Simulation summary

| Formula | Symmetry | Theory | Remark | Result |
|---|---|---|---|---|
| Cd$_2$Zr$_4$O | #12 | r2SCAN, from the optical spectrum | - | plasma energy of the free electrons 2.82 eV |
| Cu2FeO4 | Imma | r2SCAN+U | - | free path beyond which half of the heat is carried at 300 K by the Boltzmann equation in r2SCAN+U 65.8 nm; share of the heat-carrying phonons' scattering that is by four-phonon collisions at 300 K by the Boltzmann equation in r2SCAN+U 9.0 % |
| VZn$_2$O$_4$ | #74 | r2SCAN+U | - | formation energy -2.0 eV/atom |
| Al$_3$YN$_4$ | #8 | HSE06 | - | calculated least direct gap 4.28 eV |
| RhTi$_3$C$_2$ | #194 | r2SCAN | - | formation energy -0.9 eV/atom |
| Zn2SiTe4 | I-4 | HSEsol | - | calculated least direct gap 1.79 eV; calculated band gap with spin-orbit coupling 1.28 eV; density 5.55 g/cm³; energy above competing phases 18 meV/atom |
| Ag2SnSeS2 | Cmc21 | HSE06+D3 | - | calculated band gap 1.1 eV |
| Cd3BeS4 | I-42m | HSE06 | - | net magnetic moment 0.0 μB/atom |
| Ba5OS4 | I4 | HSE06 | - | calculated least direct gap 3.32 eV; density 4.48 g/cm³; energy above competing phases 57 meV/atom |
| zircon VScO$_4$ | - | r2SCAN+U | - | formation energy -3.1 eV/atom |
| Dy3Ga4 | Immm | r2SCAN | - | formation energy -0.8 eV/atom |
| Sn$_3$Ti$_2$O$_{10}$ | #113 | r2SCAN | - | net magnetic moment 0.0 μB/atom |
| Hg$_3$GeO$_4$ | #1 | r2SCANh, of the electrons alone, at long wavelengths | - | birefringence 0.496; refractive index 2.078 |
| Zr$_3$Y$_4$O$_{12}$ | #1 | HSE06 | - | volume 13 Å³/atom |
| NbSc$_6$O$_{12}$ | #148 | r2SCAN | the magnetic order is undecided | net magnetic moment 0.1 μB/atom |
| In$_2$Pd | #225 | r2SCAN | - | free path beyond which half of the heat is carried at 300 K by the Boltzmann equation in r2SCAN 27.1 nm; share of the heat-carrying phonons' scattering that is by four-phonon collisions at 300 K by the Boltzmann equation in r2SCAN 11.9 % |
| Y2CuTe | Cmcm | Boltzmann equation in r2SCAN | without scattering by electrons; metallic, and in good metals electrons carry most of the heat; the lattice part leaves out scattering by electrons, so may be too high | ratio of the best direction's lattice thermal conductivity to the worst's at 300 K by the Boltzmann equation in r2SCAN 2.75; lattice thermal conductivity in its worst direction at 300 K by the Boltzmann equation in r2SCAN 1.46 W/(m K); mean lattice thermal conductivity in r2SCAN at 300 K 2.89 W/(m K) |
| C40 CrSi$_2$ | #180 | r2SCAN | - | net magnetic moment 0.0 μB/atom |
| InPd$_3$Sr$_3$ | #63 | r2SCAN | - | formation energy -0.7 eV/atom |
| GaPdHo | #62 | r2SCAN | - | spin polarisation of the current, negative for the minority spin 0.00 %; lowest plasma frequency of any direction 3.22 eV; highest plasma frequency of any direction 4.38 eV; resistivity times mean free path 15.4 10⁻¹⁶ Ω m²; resistivity times mean free path, along the best axis 12.6 10⁻¹⁶ Ω m²; resistivity times mean free path, along the worst axis 24.0 10⁻¹⁶ Ω m² |
| GaAg$_3$ | #187 | r2SCAN | - | phonon-limited resistivity at 300 K 7 μΩ cm |
| InSc$_2$C MAX phase | - | r2SCAN+rVV10 | - | formation energy -0.7 eV/atom |
| (211) ZnMg$_4$Ca surface | #51 | PBEsol | - | surface energy 0.8 J/m2 |
| K2Hf2S5 | C2/m | HSE06 | - | calculated band gap 1.9 eV |
| (101) FeMn$_3$Ge$_2$ surface | #38 | r2SCAN | - | surface energy 1.2 J/m2 |
| Ga$_{11}$O$_{15}$N | #1 | r2SCAN | - | volume 10 Å³/atom |
| RuSi$_2$ | #64 | r2SCAN, at 300 K with vibrations | - | volume at 300 K with vibrations by r2SCAN 14.04 Å³ per atom |
| CuSbSe | Pmn21 | the bands' velocities (r2SCAN, with PBEsol's spin-orbit correction) | - | plasma energy in r2SCAN, with any correction for spin-orbit coupling 3.85 eV |
| Zn$_4$B$_6$O$_{12}$Se | #217 | r2SCAN | - | shear modulus 89 GPa; Young's modulus 231 GPa |
| NiMoTi$_3$ | #160 | r2SCAN | - | ratio of the second-greatest to the greatest of the three principal plasma energies 1; share of sunlight that a flat surface absorbs 36 %; transmittance of daylight through a film 10 nm thick 15 %; plasmonic quality −ε1/ε2 at 633 nm 0.11; reflectance at 633 nm 63 %; contrast of the reflectance between polarisations at 633 nm 1 points |
| ordered Hf$_{0.5}$Zr$_{0.5}$C | #123 | the Boltzmann equation for a metal (on r2SCAN's electron-phonon coupling, with PBEsol's spin-orbit correction) | - | mean free path of electrons at 300 K in r2SCAN, with any correction for spin-orbit coupling 23.6 nm; phonon-limited resistivity at 300 K 16.90 μΩ cm; resistivity at 300 K of a square wire 8 nm wide in r2SCAN, with any correction for spin-orbit coupling 44.0 μΩ cm; Drude lifetime of the electrons at 300 K in r2SCAN, with any correction for spin-orbit coupling 28.8 fs; ratio of the highest to the lowest resistivity by direction in r2SCAN, with any correction for spin-orbit coupling 1.05; phonon-limited resistivity at 300 K along the best direction in r2SCAN, with any correction for spin-orbit coupling 16.32 μΩ cm |
| Pb$_7$SiO$_{16}$ | #71 | r2SCAN | - | volume 13 Å³/atom |